Simulation summary

Cl_Se (site 5 of 5) in ordered Hf₀.₇₅Ti₀.₂₅Se₁.₂₅Te₀.₇₅ in P3m1 (20% Cl) was studied in LDA+SOC, where its electronic density of states near the Fermi level (within about 0.4 eV) equals 0.450 states/eV per atom. ordered PtS₀.₅Se₁.₅ in Cm was studied in rVV10, where its electronic density of states near the Fermi level (within about 0.4 eV) equals 0.253 states/eV per atom. Within GGA-PBEsol, Cd_Mn (next to 4 Mn and 4 Si) in Mn₃Si in Fm3̄m (1 in 24) (remark: doubtful) is found to have an electronic density of states near the Fermi level (within about 0.4 eV) of 0.901 states/eV per atom, a degree of spin polarisation around E_F of 53.33 %, a net spin magnetisation per cell of 12.04 Bohr magnetons and a maximum site-projected spin moment of 2.265 Bohr magnetons. Within BEEF-vdW, Co₃Ru₃TiW in P4mm is found to have an electronic density of states near the Fermi level (within about 0.4 eV) of 1.192 states/eV per atom.